First-principles data

When the band of the Mo-Cl stretch of Cl bonded to Mo (one mode per cell) at the reacting site after the step N-H* + MoO2Cl2 → N-MoO2Cl* + HCl on AlN(10-10), with one NH2 on each top Al and one H on each top N (0.9 nm² cell) is calculated with DFT-PBEsol (remark: the product may have lower forms; less sure, as it couples to atoms that were held), the harmonic vibrational wavenumber ν̃ is 312 cm⁻¹.
We ran r2SCAN+rVV10 on polar orthorhombic (Pca21) ZrO₂ with Lu on 12.5% of the cation sites and Ta on 12.5% of the cation sites (σ = 0, Zr₂₄Lu₄Ta₄O₆₄ SQS (one configuration), homogeneous P reversal through P4_2/nmc) and found that its volume per cation site at the transition state is 34.03 Å3 and its computed bandgap energy (at the transition state) is 4.10 eV.
When self-trapped holes (peroxide, charge state +2) in amorphous In-Ga-O (In:Ga = 1:2) (within a few angstroms of a valence-band-edge oxygen atom, originally with gallium neighbors at 1.84, 1.88 and 1.96 Å, Fermi energy at the conduction band edge, with respect to the perfect film) is calculated with DD-PBE0 (remark: a learned potential made the glass; not checked against measurements, and a related check on crystals missed; one site in one model), the ΔE_f (charge +2) is 4.84 eV.
We ran PBEsol (partly with r2SCAN force constants) + T-matrix and Boltzmann transport on a Sb substitutional on Zr (Sb_{Zr}) in monoclinic ZrO₂ (defect charge +1, conc. 1E20 cm-3, w/o free-carrier scattering, directional avg.) (remark: the same calculation in r2SCAN missed its lab check on dopants that give free carriers; the host's anharmonic force constants fit less well than usual) and found that its LTC at 300 K with the defect modelled solely by its mass difference ΔM is 10.6 W m⁻¹ K⁻¹.
We ran DFT-PBEsol on a 5-atom Pt cluster on Ta(110) (lowest form found, unreacted with the surface) (remark: the same calculation in r2SCAN+rVV10 missed its lab check; the program warned about an electronic state) and found that its cohesive energy per atom of the adsorbed cluster, including its bonding to the surface, vs. free atoms (positive = bound) is 7.69 eV.
When the bimolecular gas-phase exchange SiH₃N(CH₃)₂ + SiH₂I₂ → SiH₃I + SiH₂IN(CH₃)₂ is calculated with PBE0-D3(BJ)//ωB97X-D3(BJ) (remark: not checked against measurements), the enthalpy barrier at 298 K with respect to the free reactants on the singlet potential energy surface is 37.5 kJ mol⁻¹.
When an O atom (bonded to 2 Ga and 1 Zn; 2.98 Å from the defect) at an O vacancy holding two H (charge +2; as one H on metal and a hydroxyl; the missing O was bonded to 3 Ga; nearest metals Ga at 1.6 Å, Ga at 2.0 Å, Ga at 2.7 Å, Ga at 3.4 Å and Ga at 3.4 Å) in amorphous gallium zinc oxide with an atomic Ga:Zn ratio of 2:1 is calculated with HSE06 on r2SCAN geometries (remark: such values missed their lab check; a learned potential made the glass; includes a lasting rearrangement of the glass), the ¹⁷O NMR quadrupolar coupling parameter C_Q is 6.54 MHz.
We ran rev-vdW-DF2//r2SCAN+rVV10 on atomic H adsorbed on hydroxylated wurtzite ZnO(10-10), with 3.0 terminal OH, 3.0 bridging OH and 3.0 H2O per nm² (surface coverage 0.75 /nm²) (remark: not checked against measurements; a self-trapped state could be lower; the gap nearly closes, so it's sensitive to the cell and method) and found that its E_ad (negative values indicate attraction to the surface) is -2.38 eV and its E_ad referenced to 0.5 H₂ is 0.05 eV.
When the gas-phase reaction [MnI2]2 → 2 MnI2 is calculated with a collision-limit estimate on r2SCAN-D4//PBE0-D3(BJ) (remark: not checked against measurements; a ground state's spin is unsure), the log10 of the upper limit to the high-pressure-limit rate constant (s⁻¹) at 200 °C is 2.5, the log10 of the upper limit to the high-pressure-limit rate constant (s⁻¹) at 300 °C is 5.3 and the log10 of the upper limit to the high-pressure-limit rate constant (s⁻¹) at 400 °C is 7.2.
We ran PBEsol on rescaled r2SCAN geometries on an unsupported (100) film with a thickness of 3.13 nm, made of RhAl (space group Pm3̄m) (21 atomic layers, Al-terminated on both sides, T = 300 K, transport along [011]) (remark: not checked against measurements) and found that its ballistic conductance per unit width is 20.1 G₀/nm, its ballistic Landauer conductance per cross-sectional area G/A is 0.498 ×10¹⁵ S/m², its bulk-normalized ballistic conductance per area is 1.18, its conductivity relative to bulk at the same constant relaxation time is 0.877 and its percentage of ballistic conductance from the spin channel that dominates transport is 50 %.
We ran DFT-PBEsol on halite-type GaN with lutetium replacing 4.17% of the host cations (σ = 0, single SQS configuration, Ga₄₆Lu₂N₄₈) (remark: the same calculation in HSE06 missed its lab check) and found that its computed bandgap energy (counting any defect levels) is 0.43 eV.
We ran r2SCAN + Boltzmann transport with a constant relaxation time on GeP₃ (space group R3̄m) (crystal structure from r2SCAN) (remark: this method missed its lab check on Hall coefficients for a constant mean free path) and found that its normal Hall coefficient at 295 K (low field along a, negative for n-type conduction) is -5.40 ×10⁻¹⁰ m³/C, its initial slope dρ_H/dB of the ordinary Hall resistivity at 295 K for B ∥ c (negative if electron-like) is -4.60 ×10⁻¹⁰ m³/C and its ordinary R_H at 295 K (low-field limit, directional average, negative if electron-like) is -5.13 ×10⁻¹⁰ m³/C.
We ran dielectric-dependent range-separated hybrid r2SCAN on adsorbed F atom (F_ad) on free-standing monolayer 1T-HfS₂ (remark: depends on the cell's size; the same atoms are lower as another defect; one charge is never the lowest in HSE06 (negative U); such values missed their lab check) and found that its E(0/+) - E_VBM is 0.88 eV, its E_CBM - E(0/+) is 2.18 eV and its absolute (+1/0) transition level (vacuum level = 0) is -6.62 eV.
We ran ωB97M-V/SMD//B3LYP-D4 on the third transition state in the aqueous cleavage of the Ge-O bond of Ge(OH)2F-OSiH3 (a cluster model of SiGe's oxide) by H3PO4 (3 further explicit waters, etchant at 1 mol/L, associative path; at this point: Ge-O breaks) and found that its Ge-O Wiberg bond order (bond to the leaving group) is 0.12, its IAO atomic charge at the Ge centre is 1.84 e and its q_IAO(leaving O) is -0.89 e.
We ran HISS on a technetium-on-gallium substitution in zinc-blende GaP (space group No. 216) (net spin 1 μB at charge +1 and 0 μB at charge 0) (remark: such barriers missed their lab check, and real ones can be far lower) and found that its classical barrier for hole capture at charge state 0 (configuration-coordinate diagram) is 0.17 eV and its Marcus hole-capture barrier, q = 0 is 0.15 eV.
When an O atom (bonded to 2 In and 1 Ga; 3.41 Å from the defect) at interstitial H (charge -1; as a hydroxyl; nearest metals In at 2.6 Å, In at 2.8 Å, In at 2.9 Å, Ga at 3.0 Å and In at 3.1 Å) in amorphous In-Ga-Zn-O (In:Ga:Zn = 2:2:1) is calculated with DFT (r2SCAN) (remark: not checked against measurements; a learned potential made the glass; the structure isn't a minimum in HSE06; metals trap two of the electrons, and in HSE06 such forms are almost never as stable as charge +1; includes a lasting rearrangement of the glass; without the cell's charged background, about 0.2 eV higher per unit of positive charge; with the core hole its sign may differ), the initial-state oxygen 1s core-electron binding energy minus its mean value in the film without defects is 0.08 eV and the defect-induced initial-state shift in the O 1s binding energy of the same atom is 0.36 eV.
We ran harmonic transition-state theory on optB88-vdW//rev-vdW-DF2 on cleavage of Rh(PF₃)₄* into Rh(PF₃)₃* and PF₃* on MnP-type RhSi(011) terminated by Si (axis convention b < a < c) (remark: the same calculation in rev-vdW-DF2 missed its lab check on barriers; no saddle, as the path falls straight to the products) and found that its lg(k_fwd/s⁻¹) at 200 °C is 11.7, its lg(k_fwd/s⁻¹) at 300 °C is 11.9, its lg(k_fwd/s⁻¹) at 400 °C is 12.0 and its log10 of the reverse rate constant in s⁻¹ at 300 °C, per site at unit coverages is -3.9.
When the gas-phase reaction SH → S + H is calculated with ωB97M-V//PBE0-D3(BJ) (remark: not checked against measurements), the enthalpy of bond dissociation at 298 K is 359.1 kJ mol⁻¹, the Gibbs free energy of reaction at 298 K and 1 bar is 333 kJ mol⁻¹, the Gibbs free energy of reaction at 500 K and 1 bar is 315 kJ mol⁻¹ and the Gibbs free energy of reaction at 700 K and 1 bar is 296 kJ mol⁻¹.
When the C-C pair (interstitial C) in Rh (space group Fm-3m) (108-site supercell, 2.88 Å apart, sharing 2 host neighbours, each C beside 6 Rh) is calculated with DFT (r2SCAN), the relaxation volume change ΔV_rel on pairing is -0.1 Å3, the max. displacement of a matrix atom is 0.13 angstrom, the Bader charge on C is -0.55 e and the minimum C-Rh distance is 1.97 angstrom.
When the gas-phase reaction InH2(OiPr) → InH + iPrOH is calculated with transition-state theory on ωB97M(2)//PBE0-D3(BJ) (remark: not checked against measurements), the log10[k∞(200 °C)/s⁻¹] is -7.4, the log10[k∞(300 °C)/s⁻¹] is -3.8 and the log10[k∞(400 °C)/s⁻¹] is -1.2.
We ran DFT (r2SCAN) on D022 Al3Ti(112) under a thin melt-quenched SiO2 layer (38 atoms/nm² layer, averaged over 2 samples, 110 Å² surface cell) (remark: not checked against measurements; a learned potential made the layer) and found that its k∥-conserving fraction of electron reflection is 0.32 and its electron band-switching probability on reflection is 0.37.
When gaseous Nb(SH)⁺ (quartet, cation of: (sulfanyl)niobium) is calculated with ωB97X-D3(BJ), the zero-point energy is 0.224 eV.
When Ti(HCl)(NH₂)Cl* dissociation into Ti(NH₂)Cl* and HCl* on the N/Ti-terminated TiN(100) surface is calculated with harmonic transition-state theory on r2SCAN+rVV10//rev-vdW-DF2 (remark: the same calculation in rev-vdW-DF2 missed its lab check on barriers; freeing the products takes more than this barrier; a reactant or product has no intact minimum; further bonds break past the saddle), the lg(k_fwd/s⁻¹) at 200 °C is 12.0, the lg(k_fwd/s⁻¹) at 300 °C is 12.1 and the lg(k_fwd/s⁻¹) at 400 °C is 12.2.
When CH₃NH₂ adsorbed on tetragonal MoSi₂(110) with mixed Mo/Si termination is calculated with RPBE//rev-vdW-DF2 (remark: the same calculation in rev-vdW-DF2 missed its lab check), the adsorption energy, with more negative values meaning stronger binding is -0.69 eV and the formation energy relative to CH₄(g), NH₃(g) and H₂(g) is 0.47 eV.
We ran B2GP-PLYP-D3(BJ)//ωB97X-D3(BJ) on the gas-phase dissociation ZnMe(dmae) → Zn(dmae) + CH3 (dmae: 2-dimethylaminoethoxo) (remark: not checked against measurements) and found that its BDE at 0 K is 3.12 eV.
We ran transition-state theory on optB88-vdW//r2SCAN+rVV10 on the reaction N-H* + SiH4 → N-SiH3* + H2 on a-Si₂N₂O surface with 1.7 NH₂ nm⁻², 3.4 OH nm⁻² and 3.4 NH nm⁻² (A = 1.18 nm², P = 10 Pa) (remark: r2SCAN+rVV10 missed its lab check on sticking probabilities; its edge-sharing tetrahedra may be unusually reactive; one patch of a glass that a learned potential made; the slab has a lower form; with estimated vibrations) and found that its log10(r_net / s⁻¹) per site at 150 °C, competing reactions neglected is -13.1, its log10(r_net / s⁻¹) per site at 250 °C, competing reactions neglected is -10.5, its log10(r_net / s⁻¹) per site at 350 °C, competing reactions neglected is -8.6 and its log10(r_net / s⁻¹) per site at 450 °C, competing reactions neglected is -7.3.
We ran scalar-relativistic r2SCAN on a free pair of neutral lithium and krypton atoms (zero of energy at infinitely separated atoms, lowest electronic state obtained) (remark: not checked against measurements) and found that its potential energy of interaction with the atoms 0.8 Å apart is 69.74 eV, its potential energy of interaction with the atoms 0.9 Å apart is 48.59 eV, its potential energy of interaction with the atoms 1 Å apart is 34.33 eV, its potential energy of interaction with the atoms 1.1 Å apart is 24.20 eV, its potential energy of interaction with the atoms 1.2 Å apart is 16.94 eV and its potential energy of interaction with the atoms 1.3 Å apart is 11.76 eV.
We ran RPBE//rev-vdW-DF2 on the elementary step CHNH₂* → NH₂* + CH* over silicon-terminated ZrSi₂(021) indexed with c < a < b (remark: not checked against measurements) and found that its reaction energy at infinite separation of the adsorbed species is -1.44 eV.
When a surface Ir atom (bonded to 9 Ir, and to W of the adsorbate; level with the adsorbate-free surface's top heavy atom) beside reacted WCl6 (split into Cl5W (on Ir) and Cl (on Ir)) on adsorbate-free Ir (111) facet (at a coverage of 0.98/nm²) is calculated with r2SCAN on r2SCAN+rVV10 geometries (remark: other products may be lower), the Bader charge on Ir in the ground state is -0.18 e and the Ir Bader charge (core-hole state, incl. hole charge) is -0.33 e.
We ran LAK on r2SCAN geometries on a Zn atom (bonded to 4 O at 1.86 to 2.00 Å) in a-InGaZnO₄ (defect-free, melt-quenched sample 2) (remark: such values missed their lab check; a learned potential made the glass) and found that its ⁶⁷Zn quadrupole coupling constant (C_Q) is -22.4 MHz.
When scission of surface-bound CH₃N(C)CH₂CO into surface-bound CH₃N(C)CH₂ and CO on Ni(111) is calculated with harmonic transition-state theory on r2SCAN+rVV10//rev-vdW-DF2 (remark: the same calculation in rev-vdW-DF2 missed its lab check on barriers), the lg(k_fwd/s⁻¹) at 200 °C is 5.0, the lg(k_fwd/s⁻¹) at 300 °C is 6.6, the lg(k_fwd/s⁻¹) at 400 °C is 7.7 and the log10 of the reverse rate constant in s⁻¹ at 300 °C, per site at unit coverages is 3.3.
When an H atom (of a hydroxyl; nearest O at 0.967 and 2.35 Å; its O has Zn at 2.08 Å (which has 5 O), In at 2.29 Å (4 O)) at interstitial H (charge -1; as a hydroxyl; nearest metals Zn at 2.5 Å, In at 2.7 Å, Ga at 2.7 Å, Ga at 2.9 Å and Ga at 3.0 Å) in amorphous In-Ga-Zn-O (In:Ga:Zn = 2:1:2) is calculated with DFT (r2SCAN) (remark: such values missed their lab check, which had only other elements; a learned potential made the glass; it may ionize in a larger cell; metals trap two of the electrons, and in HSE06 such forms are almost never as stable as charge +1; includes a lasting rearrangement of the glass), the quadrupolar coupling C_Q(²H) is 0.302 MHz and the quadrupolar asymmetry parameter η_Q is 0.02.